Mo3S4Se4Ta [P3m1, no. 156], -2% isotropic strain within the (0001) plane | rev-vdW-DF2 | lattice parameter a 3.205 Å | lattice parameter c 25.48 Å | calculated density 6.689 g cm⁻³ | mean nearest-neighbor separation 2.481 Å | min. Ta–1NN distance 2.565 Å | largest Ta–ligand distance in the first coordination shell 2.567 Å